compound  symmetry  system  method  remark  result
4H-carborundum  -  diffusion of the O_C-V_C complex, q=0  CCSD(T) embedded in RPA+  The region's orbitals weren't clearly set apart from the rest in both structures, so the two regions may not be alike; this method missed its lab check  E_mig (within the (0 0 1) plane) 3.23 eV
Ba3SrZn2W2O12  R3m  La_Sr defect  HSE06  further charges may be stable  ε(0/+) − Ev 3.99 eV; Ec − ε(0/+) 0.49 eV
As2Se2S  C2/m  interstitial Se  r²SCAN+rVV10 with HSE06 band edges  further charges may be stable  ε(0/2+) − Ev 0.14 eV; Ec − ε(0/2+) 0.97 eV
vanadium diarsenide (VAs2)  C2/m  (2 0 -1) facet, outermost layer As, subsurface As and V  r2SCAN  -  work function φ 5.0 eV